Calculated properties

Within MACE-MPA-0 (machine-learned potential), TaN (tantalum nitride) (space group P6$_3$/mmc) is found to have an E − E(WC-type) of 95.70 meV/atom.